Ca3In2Ga2 intermetallic in C2/m by DFT-r2SCAN => reflectance at 450 nm 53 %, reflectance at 550 nm 54 %, reflectance at 633 nm 57 %, reflectance at 650 nm 57 %